Computed values

* Pca2₁ ZrO2 with La on 12.5% and Ta on 12.5% of the cation sites, stress-free, one Zr24La4Ta4O64 SQS, monodomain, 1 = long axis, 3 = polarization direction with fluorite as the nonpolar reference: LDA (remark: not checked against measurements; functionals disagree widely) piezoelectric constant d33,f of a clamped film (along c) -4.49 pm/V
* polar orthorhombic (Pca21) Hf0.5Zr0.5O2 with La on 6.25% of the cation sites and P on 6.25% of the cation sites, stress-free, one quasi-random Hf14Zr14La2P2O64 cell, single domain, axis 1 the long one and 3 along the polarization as counted from fluorite: PBEsol (remark: not checked against measurements; the polar phase is strongly distorted; a more distorted form of the stress-free polar phase is lower; functionals disagree widely) piezoelectric constant d33,f of a clamped film (along c) -6.38 pm/V
* In-doped wurtzite AlN with In on 33.3% of cation sites, (0001) film, -2% biaxial strain, one Al32In16N48 SQS, single-domain: LDA (remark: the same calculation in r2SCAN+rVV10 missed its lab check) piezoelectric constant d33,f of a clamped film (along its normal) 2.77 pm/V
* polar orthorhombic (Pca21) Hf0.5Zr0.5O2 with La on 12.5% of the cation sites and compensating vacancies on 3.12% of the O sites, (111)-oriented film, ε = 0% (biaxial), one Hf14Zr14La4O62 special quasirandom structure, monodomain, x1 along the long cell axis, x3 along P referenced to fluorite: PBEsol (remark: not checked against measurements; functionals disagree widely) piezoelectric constant d33,f of a clamped film (along its normal) -1.85 pm/V
* Ce-doped polar orthorhombic ZrO2 (Pca2₁) with Ce on 6.25% of cation sites, (111)-oriented film, ε = -2% (biaxial), one Zr30Ce2O64 special quasirandom structure, monodomain, x1 along the long cell axis, x3 along P referenced to fluorite: r2SCAN (remark: not checked against measurements) piezoelectric constant d33,f of a clamped film (along its normal) -4.93 pm/V
* polar orthorhombic (Pca21) Hf0.5Zr0.5O2 with Ga on 6.25% of the cation sites and compensating vacancies on 1.56% of the O sites, (111) film at +1% biaxial strain, one quasi-random Hf15Zr15Ga2O63 cell, single domain, axis 1 the long one and 3 along the polarization as counted from fluorite: LDA (remark: not checked against measurements) piezoelectric constant d33,f of a clamped film (along its normal) -0.99 pm/V
* Pca2₁ ZrO2 with Al on 12.5% and Ta on 12.5% of the cation sites, stress-free, one Zr24Al4Ta4O64 SQS, monodomain, 1 = long axis, 3 = polarization direction with fluorite as the nonpolar reference: PBEsol (remark: not checked against measurements) piezoelectric constant d33,f of a clamped film (along c) -5.74 pm/V
* wurtzite AlN alloyed with La at 16.7% of cation sites, with La filling contiguous (0001) planes in turn, monodomain state, Al40La8N48 cell at its equilibrium lattice parameters: r2SCAN (remark: the same calculation in r2SCAN+rVV10 missed its lab check) piezoelectric constant d33,f of a clamped film (along c) 4.39 pm/V
* Sc-doped wurtzite GaN with Sc on 50% of cation sites, (0001) film, +2% biaxial strain, one Ga24Sc24N48 SQS, single-domain: r2SCAN (remark: the same calculation in r2SCAN+rVV10 missed its lab check) piezoelectric constant d33,f of a clamped film (along its normal) 28.28 pm/V
* Sc-doped wurtzite AlN with Sc on 8.33% of cation sites, (0001) film, +1% biaxial strain, one Al44Sc4N48 SQS, single-domain: PBEsol (remark: not checked against measurements) piezoelectric constant d33,f of a clamped film (along its normal) 7.58 pm/V
* wurtzite GaN with Gd on 16.7% of the cation sites, (0001) film at 0% biaxial strain, one quasi-random Ga40Gd8N48 cell, single domain: PBEsol (remark: the same calculation in r2SCAN+rVV10 missed its lab check) piezoelectric constant d33,f of a clamped film (along its normal) 4.43 pm/V
* polar orthorhombic (Pca21) HfO2 with Gd on 12.5% of the cation sites and compensating vacancies on 3.12% of the O sites, (111)-oriented film, ε = -2% (biaxial), one Hf28Gd4O62 special quasirandom structure, monodomain, x1 along the long cell axis, x3 along P referenced to fluorite: LDA (remark: not checked against measurements) piezoelectric constant d33,f of a clamped film (along its normal) -1.99 pm/V
* Pca2_1 Hf0.5Zr0.5O2:(Al,Y) with 6.25% Al and 6.25% Y on the cation sublattice and 3.12% charge-compensating V_O on the O sublattice, stress-free, one Hf14Zr14Al2Y2O62 SQS, monodomain, 1 = long axis, 3 = polarization direction with fluorite as the nonpolar reference: r²SCAN+rVV10 (remark: not checked against measurements) piezoelectric constant d33,f of a clamped film (along c) -5.42 pm/V
* polar orthorhombic Pca2_1 phase of HfO2 with 12.5% of its cations replaced by Al plane by plane in adjacent planes normal to its a axis and 3.12% of its O sites vacant for charge compensation, 0 GPa, relaxed Hf28Al4O62 supercell, single domain, 1-axis on the long axis, 3-axis on the polarization vector as defined from cubic fluorite: HSE06 (remark: not checked against measurements; the polar phase is strongly distorted) piezoelectric constant d33,f of a clamped film (along c) -9.20 pm/V
* polar orthorhombic (Pca21) ZrO2 with Ba on 3.12% of the cation sites and compensating vacancies on 1.56% of the O sites, (111)-oriented film, ε = +3% (biaxial), one Zr31BaO63 special quasirandom structure, monodomain, x1 along the long cell axis, x3 along P referenced to fluorite: LDA (remark: not checked against measurements) piezoelectric constant d33,f of a clamped film (along its normal) 1.96 pm/V
* Ce-doped polar orthorhombic Hf0.5Zr0.5O2 (Pca2₁) with Ce on 12.5% of cation sites, (111)-oriented film, ε = -2% (biaxial), one Hf14Zr14Ce4O64 special quasirandom structure, monodomain, x1 along the long cell axis, x3 along P referenced to fluorite: r²SCAN+rVV10 (remark: not checked against measurements) piezoelectric constant d33,f of a clamped film (along its normal) -4.09 pm/V
* wurtzite AlN with Ca on 16.7% of the cation sites and Hf on 16.7% of the cation sites, (0001) film at 0% biaxial strain, one quasi-random Al32Ca8Hf8N48 cell, single domain: PBEsol (remark: the same calculation in r2SCAN+rVV10 missed its lab check) piezoelectric constant d33,f of a clamped film (along its normal) 9.04 pm/V
* Y-doped wurtzite Al0.75Sc0.25N with Y on 16.7% of cation sites, (0001) film, +3% biaxial strain, one Al28Sc12Y8N48 SQS, single-domain: r2SCAN (remark: the same calculation in r2SCAN+rVV10 missed its lab check) piezoelectric constant d33,f of a clamped film (along its normal) 21.13 pm/V
* wurtzite AlN alloyed with Mg and Zr at 16.7% and 16.7% of the cation sites, respectively, (0001) film, -3% biaxial strain, one Al32Mg8Zr8N48 SQS, single-domain: r2SCAN (remark: the same calculation in r2SCAN+rVV10 missed its lab check) piezoelectric constant d33,f of a clamped film (along its normal) 4.90 pm/V
* Ge-doped polar orthorhombic ZrO2 (Pca2₁) with Ge on 6.25% of cation sites, (111)-oriented film, ε = -1% (biaxial), one Zr30Ge2O64 special quasirandom structure, monodomain, x1 along the long cell axis, x3 along P referenced to fluorite: r²SCAN+rVV10 (remark: not checked against measurements) piezoelectric constant d33,f of a clamped film (along its normal) -6.39 pm/V
* wurtzite GaN alloyed with Mg and Ti at 8.33% and 8.33% of the cation sites, respectively, (0001) film, +2% biaxial strain, one Ga40Mg4Ti4N48 SQS, single-domain: LDA (remark: the same calculation in r2SCAN+rVV10 missed its lab check) piezoelectric constant d33,f of a clamped film (along its normal) 4.71 pm/V
* polar orthorhombic (Pca21) Hf0.5Zr0.5O2 with Y on 12.5% of the cation sites and compensating vacancies on 3.12% of the O sites, (111)-oriented film, ε = 0% (biaxial), one Hf14Zr14Y4O62 special quasirandom structure, monodomain, x1 along the long cell axis, x3 along P referenced to fluorite: LDA (remark: not checked against measurements) piezoelectric constant d33,f of a clamped film (along its normal) 2.88 pm/V
* polar orthorhombic (Pca21) HfO2 with Si on 6.25% of the cation sites, (111) film at 0% biaxial strain, one quasi-random Hf30Si2O64 cell, single domain, axis 1 the long one and 3 along the polarization as counted from fluorite: LDA (remark: not checked against measurements) piezoelectric constant d33,f of a clamped film (along its normal) -0.96 pm/V
* polar orthorhombic (Pca21) HfO2 with Ti on 12.5% of the cation sites, (001) film at +2% biaxial strain, one quasi-random Hf28Ti4O64 cell, single domain, axis 1 the long one and 3 along the polarization as counted from fluorite: LDA (remark: not checked against measurements) piezoelectric constant d33,f of a clamped film (along its normal) -8.31 pm/V